r2SCAN+U+rVV10 gives MnSn2O2Br2 [C2/m] a field gradient Vzz (Mn) of -7.11 ×10²¹ V/m², a field gradient's asymmetry (Mn) of 0.18, a quadrupole coupling size (Mn) of 56.7 MHz, a highest NQR line (Mn) of 16.9 MHz, a field gradient Vzz (Sn) of -22.8 ×10²¹ V/m² and a field gradient's asymmetry (Sn) of 0.49.

r2SCAN predicts that Zr2CP [P63/mmc] has a field gradient Vzz (P) of -0.78 ×10²¹ V/m² and a field gradient's asymmetry (P) of 0.00.